Calculated properties

Formula & System & Method & Remark & Nitrogen net charge from Bader partitioning of the ground-state density [e] \\
\hline
non-crystalline HfO2 confined between the (001) faces of two TaN electrodes & N atom (bonded to 5 Ta at 2.13 to 2.34 Å and 1 Hf at 2.63 Å; in the electrode's outer plane) in a stack & r²SCAN & one small model of the interface & -1.75 \\